Calculated properties

- Be2CdZnTe4 (P3m1, no. 156): PBEsol+U C13 28.42 GPa, C33 115.6 GPa, C44 19.35 GPa, Poisson's ratio (Hill) 0.292, v_L (polycrystal) 3.865 km/s, polycrystalline transverse sound velocity 2.095 km/s